Relaxed structures from a DFT study of interstitial C near the interface of amorphous Al2O3 on amorphous InGaZn4O7

They can include metastable forms and reference structures, such as a clean host or a free molecule. Learned potentials proposed many of the starting structures, and made any amorphous part.

A periodic cell (Al104CGa22In22O310Zn88, charge +2), relaxed in HSE06:
547
Lattice="11 11 0 -11 11 0 0 0 25.5228" pbc="T T T"
Zn 3.574 4.392 0.05
Al -7.374 12.352 0.017
Al 3.633 12.355 0.057
Zn 3.586 15.399 0.062
Zn 0.56 1.352 0.181
O -2.426 7.793 0.172
Zn 0.56 12.342 0.206
O -5.477 14.888 0.165
O 5.535 14.904 0.183
O -2.44 18.75 0.178
Al -0.31 4.601 0.334
Zn -5.91 8.656 0.341
Al -0.304 15.589 0.343
Zn 2.25 6.982 0.369
Zn -0.476 7.927 0.437
Zn 5.096 8.645 0.392
Zn 2.233 17.979 0.369
Zn -0.485 18.902 0.449
Ga -4.362 11.511 0.488
Ga 6.657 11.497 0.513
O -4.009 9.741 0.56
O 7.004 9.725 0.583
In -3.421 5.843 0.669
In -3.421 16.819 0.669
O 3.206 8.85 0.783
O -7.797 8.85 0.76
O 3.001 5.615 1.428
O -4.991 7.222 1.397
O 6.022 7.195 1.425
Zn -2.377 13.3 1.408
Zn 8.631 13.296 1.421
O 3 16.619 1.433
O -7.039 12.854 1.676
O 3.971 12.872 1.71
O -0.555 1.554 1.821
O -0.569 12.555 1.837
O -3.221 3.973 2.062
O -0.133 4.485 2.117
O 0.873 7.613 2.089
In 7.747 8.445 2.121
In -3.258 8.463 2.103
O -4.122 12.365 2.093
O 6.882 12.36 2.117
O -3.228 14.986 2.059
O -0.13 15.48 2.125
O 0.875 18.591 2.079
In -5.278 14.191 2.262
In 5.734 14.197 2.273
Zn -6.521 6.525 2.366
Zn 4.47 6.519 2.378
O -2.361 6.587 2.538
Zn 1.363 5.707 2.561
Zn -8.637 8.893 2.611
Zn 2.373 8.906 2.621
Zn 1.372 16.694 2.581
O -2.312 17.592 2.567
Zn -0.289 10.901 2.813
Zn 10.721 10.889 2.79
O -1.465 20.354 2.946
O -1.466 9.355 2.963
O -9.316 10.683 3.011
Ga -7.942 11.952 3.031
Zn 0.342 2.795 3.145
O 1.68 10.69 3.052
Ga 3.062 11.963 3.054
Zn 0.341 13.796 3.164
O -6.119 15.867 3.303
O 4.888 15.881 3.309
Zn -0.498 7.698 3.529
Zn -0.522 18.672 3.51
In -2.063 4.825 3.625
O -7.207 7.901 3.612
O 3.803 7.909 3.616
O -4.042 9.566 3.648
In -2.052 15.814 3.64
O 6.957 9.566 3.652
O 2.187 2.446 3.779
O -6.579 10.998 3.799
O 4.408 11.004 3.837
Zn -4.666 11.624 3.83
Zn 6.318 11.626 3.849
O 2.183 13.446 3.803
O 1.957 5.466 4.432
Zn 5.275 8.947 4.45
Zn -5.739 8.954 4.422
O -5.459 13.515 4.359
O 5.526 13.532 4.372
O 1.953 16.438 4.456
In 3.434 3.866 4.618
Ga -2.353 9.982 4.612
Ga 8.649 9.991 4.601
In 3.455 14.856 4.624
O -0.793 3.393 4.68
O -0.787 14.39 4.694
Zn -5.243 5.726 4.843
O 0.942 8.382 4.849
O -0.722 11.14 4.806
O 10.272 11.149 4.774
Zn -5.238 16.721 4.829
O 0.935 19.354 4.813
O -1.041 6.313 5.003
O -1.038 17.292 5.041
Zn 2.624 7.302 5.073
Zn 2.614 18.281 5.065
Zn -9.991 10.301 5.199
Zn 1.049 10.332 5.18
O -3.418 5.009 5.275
O -3.422 16.002 5.276
O -3.334 11.394 5.362
O 7.67 11.41 5.357
O -4.638 7.372 5.567
O 6.358 7.364 5.568
In 0.381 4.84 5.716
Zn -6.71 11.528 5.664
Zn 4.272 11.509 5.712
O -2.069 8.619 5.827
In 0.383 15.814 5.761
O -2.068 19.614 5.798
Ga -2.866 6.84 5.903
Zn 9.411 12.569 5.886
Ga -2.869 17.844 5.914
Zn -1.581 12.511 5.957
O -8.565 11.258 6.136
O -6.352 15.629 6.066
O 4.641 15.637 6.089
O -6.006 9.725 6.194
O 5.029 9.737 6.214
O 2.422 11.246 6.204
In -4.546 14.218 6.167
In 6.44 14.222 6.181
In -0.233 18.914 6.549
O 1.812 3.61 6.647
In -0.223 7.952 6.578
O 1.786 14.578 6.716
O 3.27 7.693 6.841
O 3.245 18.667 6.846
Zn -4.407 10.762 6.879
Zn 6.618 10.778 6.893
Zn 1.535 1.686 6.953
O -5.607 12.439 7.013
O 5.383 12.448 7.035
Zn 1.501 12.656 7.042
O -2.807 13.451 7.142
O 8.186 13.458 7.138
Zn -5.671 8.093 7.215
Zn 5.366 8.114 7.239
Zn -8.129 9.588 7.308
O 0.552 6.16 7.41
Zn 2.854 9.584 7.399
O 0.795 20.477 7.361
O -0.287 1.511 7.524
O 0.811 9.441 7.492
O 0.523 17.158 7.451
O -0.307 12.436 7.636
O -2.288 6.836 7.729
O -2.299 17.851 7.745
Zn 4.672 5.106 7.943
Zn 4.663 16.099 7.984
Zn 2.324 6.791 8.224
O -4.781 14.997 8.198
O 6.242 15.025 8.198
Zn 2.306 17.764 8.243
O -4.27 9.606 8.41
O 6.755 9.569 8.395
Zn -1.294 2.86 8.518
Ga 1.967 3.829 8.501
O -5.401 6.734 8.546
O 5.596 6.722 8.547
Zn -6.774 12.158 8.544
Zn 0.036 21.833 8.463
Zn 0.086 10.786 8.648
Zn 4.233 12.195 8.585
Zn -1.308 13.84 8.571
Ga 1.943 14.821 8.57
Zn -3.695 5.587 8.829
O -8.433 13.118 8.844
Zn -4.037 13.301 8.753
Zn 6.997 13.348 8.784
Zn -3.718 16.598 8.796
Zn -0.754 5.706 8.938
O -7.149 10.262 8.871
O 3.839 10.302 8.944
O 2.54 13.101 8.93
Zn -0.802 16.712 8.998
O 3.113 5.105 9.103
In -2.72 8.457 9.069
O 3.102 16.106 9.141
In 8.295 8.441 9.162
O 0.407 3.996 9.423
O -2.202 4.44 9.365
O 0.352 15.012 9.433
O -2.276 15.427 9.356
O -1.493 10.034 9.63
O 9.525 10.084 9.572
O 2.383 7.687 9.872
O -5.333 12.356 9.913
O 5.706 12.393 9.924
O 2.214 18.696 9.873
Zn 5.648 10.168 10.008
Zn -5.34 10.192 10.057
O -9.817 10.98 10.073
O -2.488 12.986 10.094
O 8.613 13.007 10.073
O -0.514 7.065 10.294
O 1.159 10.887 10.3
O -3.449 7.066 10.416
Zn -5.457 7.232 10.412
Zn 5.542 7.177 10.437
O -0.674 18.075 10.402
O -3.472 18.042 10.452
In -8.179 9.543 10.571
In 2.854 9.559 10.704
Ga -2.464 11.267 10.706
Ga 8.554 11.3 10.679
In -8.864 12.668 10.909
In 2.168 12.625 10.998
Ga -2.561 3.646 11.113
Zn 3.52 5.036 11.147
Ga 1.126 7.189 11.069
Ga -2.684 14.639 11.079
Ga 0.997 18.208 11.132
Zn -0.121 21.025 11.13
O -6.284 8.791 11.217
O 4.769 8.783 11.227
O 7.186 10.294 11.21
O -3.835 10.286 11.309
Zn 3.446 16.081 11.281
Zn 0.376 4.336 11.388
Zn -0.238 9.8 11.353
Ga -5.62 13.384 11.401
Ga 5.415 13.449 11.386
O 6.63 14.859 11.375
Zn 0.368 15.32 11.43
O -7.328 14.112 11.474
O 3.712 14.152 11.508
O -4.435 14.783 11.618
Zn -1.998 6.911 11.71
O -7.643 11.199 11.731
O 3.501 11.255 11.831
Zn -2.115 17.741 11.846
O -1.406 4.902 11.882
O -1.448 15.748 11.864
O -6.052 6.122 11.962
O 4.921 6.06 11.969
O 1.042 19.827 12.006
O 0.622 2.527 12.083
O 1.736 5.687 12.063
O 1.218 8.719 12.079
O -1.309 11.215 12.124
O 9.692 11.153 12.148
O 0.679 13.537 12.11
O 1.657 16.713 12.056
O -1.556 8.557 12.714
Zn -4.523 5.28 12.778
O -2.508 2.551 12.89
Ga -0.863 1.733 12.994
Zn -6.325 7.833 12.977
Zn 4.825 7.822 12.967
Zn -3.235 9.519 12.959
Zn 7.645 9.756 12.961
O -5.464 12.385 13.03
Ga -0.775 12.704 12.995
O 5.638 12.611 13.123
O -2.437 13.544 13.072
Zn -4.8 16.199 13.221
O -2.001 19.357 13.199
Al -7.019 11.425 13.321
Al 4.111 11.53 13.433
O -3.003 6.23 13.638
O -3.001 16.962 13.619
Zn -0.104 19.696 13.625
Zn 0.079 8.521 13.745
Zn -1.347 5.283 13.83
Zn -1.719 15.553 13.818
Al 2.113 6.031 13.902
O 3.129 7.484 13.944
O 2.973 18.486 13.89
O 6.409 8.437 14.034
Zn 4.299 14.265 14.011
Al 1.895 17.03 14.032
Zn 1.436 2.718 14.101
O -4.594 8.439 14.07
O -8 12.596 14.086
Ga -3.845 12.858 14.097
Ga 7.114 13.399 14.119
Zn -6.726 14.053 14.083
O 3.167 12.689 14.233
Zn 1.51 13.705 14.208
O 2.809 15.481 14.224
O 0.287 17.897 14.191
O 2.8 4.423 14.319
O -6.824 9.949 14.33
O 6.203 15.061 14.329
O -0.302 3.879 14.43
O 0.426 6.644 14.358
O 4.244 10.002 14.391
O 0.184 12.182 14.396
O 0.028 1.297 14.474
O -0.108 14.975 14.498
Al -3.047 18.51 14.528
O 7.195 10.759 14.614
O -3.826 10.856 14.613
O -4.786 14.387 14.654
O 1.218 20.709 14.783
Al -8.22 8.882 14.93
O 1.3 9.604 14.879
Al -3.451 7.334 14.97
Al 2.914 8.899 14.974
C 5.762 5.979 15.237
Al -5.242 9.812 15.223
Al 5.834 9.792 15.257
Al -10.69 11.008 15.559
Al 0.392 10.974 15.573
O -2.761 12.793 15.784
O 7.8 12.958 15.799
O -4.334 17.63 15.821
O -2.03 7.784 15.908
O 9.65 10.423 15.935
Al -0.014 17.912 15.931
O -1.886 18.809 15.881
O -1.247 10.31 15.958
Al 8.106 11.252 16.012
Al 5.904 15.808 16.042
O 4.31 16.738 16.045
O 1.513 16.758 15.976
Al -0.265 3.767 16.14
O 4.948 5.376 16.107
Al -2.804 11.091 16.074
O -6.779 13.99 16.147
Al 3.08 15.412 16.148
Al 2.875 4.263 16.202
O 2.127 5.99 16.157
O -4.31 6.444 16.184
Al 0.45 6.625 16.151
O 4.664 14.286 16.163
Al 0.281 15.293 16.178
O 1.429 3.198 16.336
O 1.751 14.192 16.262
Al -5.059 14.776 16.427
O -7.888 8.36 16.573
O 3.224 8.364 16.634
O -5.74 11.152 16.552
O 5.37 11.22 16.579
O -0.743 5.442 16.688
O -4.64 8.949 16.661
O 6.359 8.961 16.745
O -0.899 16.612 16.671
O -3.327 15.126 16.908
O -3.536 4.256 16.965
Al -1.226 8.866 16.982
Al -1.286 20.023 17.003
O 0.398 8.148 17.074
O -10.233 11.503 17.106
O 0.886 11.546 17.081
Al 4.868 12.831 17.13
O 0.327 19.287 17.059
Al -6.415 12.622 17.205
Al -2.3 13.67 17.204
O -1.172 2.901 17.293
O -0.638 14.223 17.265
Al 3.411 6.489 17.495
Al 1.647 12.995 17.538
Al 7.959 13.609 17.546
Al 3.559 17.484 17.499
Al 1.46 1.946 17.629
Al -2.349 5.411 17.583
Al -2.306 16.377 17.639
Al -4.573 7.475 17.753
O -3.284 10.947 17.768
O 7.75 11.07 17.76
Al 1.898 19.634 17.84
Al 6.38 7.602 17.895
Al 1.952 8.692 17.864
O 3.324 12.523 17.942
O 3.192 4.701 17.951
Al -4.93 10.248 17.963
Al 6.093 10.332 18.014
O -5.171 13.705 17.957
O 3.104 15.753 17.959
O -7.904 12.444 18.055
O 6.194 13.412 18.218
O 4.964 6.666 18.423
O -3.3 17.569 18.432
O -5.941 6.583 18.479
O -3.192 6.648 18.533
O 2.409 18.19 18.648
O 2.357 7.209 18.677
O -1.451 9.435 18.655
O 9.459 9.471 18.693
O -1.918 12.887 18.777
O -8.796 9.984 18.89
O 2.259 10.061 18.869
O 1.046 2.994 18.971
O 1.256 13.905 19.011
O -1.813 4.629 19.142
O -5.073 8.857 19.059
O 6.002 8.894 19.135
O 8.766 12.954 19.141
Al -0.592 14.164 19.138
Al -0.834 3.117 19.169
Al -1.991 11.153 19.181
O -5.894 11.271 19.24
O -1.807 15.583 19.183
Al 8.94 11.19 19.273
Al -7.695 11.27 19.335
Al 3.358 11.388 19.289
O 5.121 11.193 19.372
Al 2.494 4.208 19.519
Al 2.574 15.179 19.519
Al -5.362 14.176 19.643
Al 5.789 14.118 19.761
O -4.597 15.744 20.006
O -4.517 4.726 20.075
O 1.124 5.321 20.088
Al -5.792 5.942 20.113
Al 5.151 5.993 20.071
Al -0.985 8.544 20.085
O -7.114 14.12 20.125
O 3.998 14.113 20.13
O 1.144 16.268 20.08
Al -1.04 19.528 20.076
Al -2.826 5.675 20.169
O 0.738 8.443 20.193
Al -2.878 16.612 20.184
O 0.684 19.38 20.187
O -0.303 11.261 20.278
O 10.675 11.273 20.287
Al 1.995 6.99 20.384
Al 2.013 17.949 20.35
O -1.85 18.074 20.421
O -1.678 7.043 20.472
Al -9.849 10.115 20.477
Al 1.202 10.171 20.452
O -3.185 10.926 20.513
O 3.553 5.596 20.633
Al -5.96 8.641 20.573
Al 5.039 8.684 20.613
O 7.77 10.829 20.588
O 3.586 16.576 20.652
O -8.573 11.383 20.836
Al -4.852 11.404 20.833
O 2.466 11.438 20.82
Al 6.131 11.377 20.928
O -0.488 3.055 20.995
O -7.686 8.329 20.986
O 3.315 8.352 21.001
O -5.081 13.134 21.04
O -0.415 14.028 20.953
O -5.124 7.182 21.2
O 5.85 7.18 21.186
O 5.951 13.104 21.193
Al 0.555 4.393 21.449
Al 0.619 15.357 21.465
O -1.494 9.224 21.646
O -5.705 10.045 21.583
Al -0.251 1.445 21.698
O 5.299 10.013 21.692
Al -0.211 12.426 21.689
O -1.48 20.197 21.668
Al -6.716 13.647 21.839
Al 4.287 13.65 21.877
O -2.62 5.58 22.03
O -2.606 16.546 22.023
O 2.168 3.799 22.053
O 2.23 14.762 22.068
O 1.843 17.621 22.146
O 1.837 6.656 22.163
Al -1.965 7.325 22.202
Al -2.567 10.548 22.2
Al -1.996 18.31 22.185
Al 8.42 10.501 22.255
O -10.065 10.075 22.395
O 0.942 10.12 22.382
Al 3.276 5.344 22.523
O -1.737 12.172 22.529
Al 3.302 16.338 22.534
Al -8.653 11.326 22.618
Al 2.369 11.343 22.61
O 9.248 12.135 22.558
O -7.018 12.159 22.74
Al -8.014 8.066 22.754
Al 2.985 8.083 22.773
O 3.985 12.163 22.79
O -6.278 15.092 22.808
O 4.736 15.102 22.839
O 1.08 1.634 22.941
O -4.159 11.379 22.911
O -0.222 4.862 22.979
O -3.355 7.942 23.028
O 7.622 7.937 23.019
O 6.845 11.34 23.002
O 1.094 12.64 22.958
O -0.2 15.805 22.977
Al -5.01 7.231 23.096
Al 5.971 7.224 23.103
O -6.773 6.836 23.166
O 4.214 6.832 23.162
O -0.569 18.478 23.248
O -0.554 7.535 23.274
Al -5.928 10.589 23.342
Al -2.048 4.617 23.352
Al -0.386 9.347 23.388
Al 5.071 10.578 23.413
O -3.442 14.396 23.393
O 7.568 14.401 23.413
Al -2.031 15.59 23.352
Al -0.39 20.294 23.391
O -7.732 9.852 23.467
O 3.259 9.863 23.5
Al -3.087 12.683 23.542
Al 7.904 12.681 23.559
Al 0.815 6.382 23.67
Al 0.821 17.358 23.66
Al 1.655 3.286 23.777
Al 1.671 14.275 23.801
O 8.962 9.94 23.913
O -2.046 9.994 23.881
O -5.243 8.907 24.049
Al -4.956 15.224 24.006
Al 6.058 15.233 24.024
O 2.286 5.107 24.102
O 5.75 8.871 24.102
O 2.29 16.099 24.104
O -4.451 5.895 24.223
O 1.94 7.889 24.232
O -4.461 16.883 24.215
O 1.939 18.871 24.21
Al -3.288 8.916 24.549
Al 7.698 8.884 24.568
O -7.969 13.746 24.745
O 3.043 13.746 24.778
Al -8.883 9.57 24.994
Al 2.121 9.588 25.02
O -5.94 11.434 25.042
O 0.4 3.183 25.095
O -1.922 4.765 25.131
O 0.298 9.567 25.092
O 5.057 11.413 25.101
O 0.413 14.17 25.117
O -1.918 15.736 25.13
O 0.297 20.521 25.094
O -2.989 12.481 25.259
O 8.016 12.479 25.278
O 0.345 6.172 25.429
O -8.825 11.331 25.441
O 0.342 17.156 25.418
O 2.186 11.334 25.517
